According to r2SCAN, an O atom (bonded to 2 In and 1 Ga; to 2 In, 1 Ga and 1 Zn without the defect; 3.34 Å from the defect) at interstitial H (charge -1; as H on metal; nearest metals Ga at 1.5 Å, Ga at 2.8 Å, Zn at 3.0 Å, Ga at 3.1 Å and Zn at 3.7 Å) in underdense amorphous InGaZnO<sub>4</sub> of density 5.24 g/cm³ (remark: such values missed their lab check; a learned potential made the glass; usually not the lowest form at this charge) has a ¹⁷O NMR quadrupolar coupling parameter C_Q of 3.32 MHz and a quadrupole asymmetry parameter η of 0.71.